With GFN1-xTB (tight binding), we obtain for rhombohedral GaAl4P5 (R3m) (+3% biaxial strain in (0001), no Poisson relaxation) an energy relative to the unstrained cell of 19.00 meV/atom and a mean in-plane stress, positive in tension of 4.385 GPa. Calculations on rhombohedral BaSrTi2O6 (BST50) (R3m) (+2% biaxial strain in (0001), no Poisson relaxation) with PBEsol+SOC yield an energy relative to the unstrained cell of 10.54 meV/atom and a mean in-plane stress, positive in tension of 6.525 GPa. With PET-MAD-S 1.6 (machine-learned potential), we obtain for orthorhombic W3Mo2 (Fmmm) ((001) plane strained biaxially by -1%) an energy relative to the unstrained cell of 4.156 meV/atom and a mean in-plane stress, positive in tension of -4.191 GPa. Calculations on CdZn3O4 (Cm) (+2.4% biaxial strain in the (001) plane) with DFT (PBEsol) yield an energy relative to the unstrained cell of 5.493 meV/atom and a mean in-plane stress, positive in tension of 3.212 GPa. With SevenNet-0+D3(BJ) (machine-learned potential), we obtain for tetragonal HfO2 (hafnium oxide) (P42/nmc) ((001) plane strained biaxially by -0.75%) an energy relative to the unstrained cell of 2.134 meV/atom and a mean in-plane stress, positive in tension of -4.145 GPa. Calculations on trigonal MgCdZn4O6 (P3m1) (+0.5% [1-100] uniaxial strain) with MACE-MPA-0 (machine-learned potential) yield an energy relative to the unstrained cell of 0.102 meV/atom and a uniaxial stress, positive in tension of 0.497 GPa. With DFT (PBEsol), we obtain for tetragonal K3ZnH5 (I4/mcm) ((001) plane strained biaxially by +1.5%) an energy relative to the unstrained cell of 0.058 meV/atom and a mean in-plane stress, positive in tension of 0.467 GPa. With GFN1-xTB (tight binding), we obtain for hexagonal ZrNi6Si6 (P6/mmm) (-0.75% [0001] uniaxial strain) an energy relative to the unstrained cell of 0.320 meV/atom and a uniaxial stress, positive in tension of -1.435 GPa. Calculations on rhombohedral Mg2GeSiO6 (R3) (-3.6% biaxial strain in (0001), no Poisson relaxation) with MACE-MPA-0+D3(BJ) (machine-learned potential) yield an energy relative to the unstrained cell of 42.25 meV/atom and a mean in-plane stress, positive in tension of -21.77 GPa. Calculations on ZnO (zinc oxide) (-0.75% [11-20] uniaxial strain) with PBE+D3 yield an energy relative to the unstrained cell of 0.169 meV/atom and a uniaxial stress, positive in tension of -0.612 GPa. With MACE-MPA-0 (machine-learned potential), we obtain for MgZn2O3 (C2/m) (+1.5% biaxial strain in the (001) plane) an energy relative to the unstrained cell of 4.500 meV/atom and a mean in-plane stress, positive in tension of 4.687 GPa. With DFT (PBE), we obtain for 4H-silicon carbide ((0001) plane strained biaxially by +1.2%) an energy relative to the unstrained cell of 5.267 meV/atom and a mean in-plane stress, positive in tension of 6.623 GPa. With PET-MAD-S 1.6+D3(BJ) (machine-learned potential), we obtain for trigonal Ga4SeS3 (P3m1) ((0001) plane strained biaxially by -2.4%) an energy relative to the unstrained cell of 12.17 meV/atom and a mean in-plane stress, positive in tension of -3.850 GPa. Calculations on BaSrHfSnO6 (P42/mmc) (-3% biaxial strain in the (001) plane) with DFT (PBEsol) yield an energy relative to the unstrained cell of 32.64 meV/atom and a mean in-plane stress, positive in tension of -13.12 GPa. With PET-MAD-S 1.6 (machine-learned potential), we obtain for cubic ZrOS (zirconium oxysulfide) (P213) (+0.75% [111] uniaxial strain) an energy relative to the unstrained cell of 0.394 meV/atom and a uniaxial stress, positive in tension of 1.124 GPa. Calculations on hcp copper (P63/mmc) ((0001) plane strained biaxially by -1.6%) with MEAM (force field) yield an energy relative to the unstrained cell of 5.912 meV/atom and a mean in-plane stress, positive in tension of -5.278 GPa. With DFT (PBE), we obtain for TaNbO5 (Pmn21) (+2.4% biaxial strain in the (001) plane) an energy relative to the unstrained cell of 11.14 meV/atom and a mean in-plane stress, positive in tension of 5.201 GPa. With DFT (PBE), we obtain for monoclinic In2PAs (Pm) ((001) plane strained biaxially by +1%) an energy relative to the unstrained cell of 1.782 meV/atom and a mean in-plane stress, positive in tension of 1.139 GPa. With DFT (PBEsol), we obtain for Mg10TlIn (C2) (-3.6% biaxial strain in the (001) plane) (remark: doubtful) an energy relative to the unstrained cell of 13.15 meV/atom. With rigid-ion Morse (force field), we obtain for SnGe3O8 (Pmmm) (+3% biaxial strain in the (001) plane, other dimensions held) an energy relative to the unstrained cell of 36.14 meV/atom and a mean in-plane stress, positive in tension of 17.84 GPa. With SevenNet-l3i5 (machine-learned potential), we obtain for orthorhombic Fe4SnGe7 (Amm2) ((100) plane strained biaxially by +2%) an energy relative to the unstrained cell of 6.481 meV/atom and a mean in-plane stress, positive in tension of 3.270 GPa. Calculations on NaCl-type tin selenide ((001) plane strained biaxially by +1.6%) with DFT-LDA yield an energy relative to the unstrained cell of 5.303 meV/atom and a mean in-plane stress, positive in tension of 2.440 GPa. With DFT (PBEsol), we obtain for cubic perovskite SrNbO3 (+0.8% [111] uniaxial strain) an energy relative to the unstrained cell of 0.368 meV/atom and a uniaxial stress, positive in tension of 1.267 GPa. Calculations on a sheet of Bi2Te2S (+2% biaxial strain in its plane) with PET-OMAD-S+D3(BJ) (machine-learned potential) yield an energy relative to the unstrained cell of 5.273 meV/atom and a mean in-plane stress, positive in tension of 1.363 N/m. With MACE-MPA-0 (machine-learned potential), we obtain for tetragonal CdCoO2 (P-4m2) (+1% [110] uniaxial strain) an energy relative to the unstrained cell of 0.172 meV/atom and a uniaxial stress, positive in tension of 0.391 GPa. With DFT (PBEsol), we obtain for trigonal Sn3SiGe4 (P3m1) ((11-20) plane strained biaxially by -1.2%) an energy relative to the unstrained cell of 3.243 meV/atom and a mean in-plane stress, positive in tension of -1.564 GPa. With RPBE, we obtain for GaAs (gallium arsenide) (+3% strain along [110], no Poisson relaxation) an energy relative to the unstrained cell of 8.944 meV/atom and a uniaxial stress, positive in tension of 3.014 GPa. With PET-OMAD-S (machine-learned potential), we obtain for rhombohedral PbCdSSe (R3m) ((11-20) plane strained biaxially by +3%) an energy relative to the unstrained cell of 11.03 meV/atom and a mean in-plane stress, positive in tension of 2.334 GPa. Calculations on hexagonal Ti3C2Ge (P63/mmc) ((0001) plane strained biaxially by +2.4%) with PET-OMAD-S (machine-learned potential) yield an energy relative to the unstrained cell of 15.20 meV/atom and a mean in-plane stress, positive in tension of 8.188 GPa. With GFN1-xTB (tight binding), we obtain for InN (F-43m) (+3% biaxial strain in the (111) plane, other dimensions held) an energy relative to the unstrained cell of 15.96 meV/atom and a mean in-plane stress, positive in tension of 4.647 GPa. With vdW-DF, we obtain for α-tin monoxide (P4/nmm) (+2% biaxial strain in (001), no Poisson relaxation) (remark: doubtful: it relaxed to a cell whose proportions differ from the given one's by over 8%) an energy relative to the unstrained cell of 6.981 meV/atom and a mean in-plane stress, positive in tension of 2.467 GPa. With DFT (PBEsol), we obtain for Si6Ge5C (Cm) (+3.6% shear strain between [001] and [010]) an energy relative to the unstrained cell of 5.259 meV/atom and a shear stress of 2.448 GPa.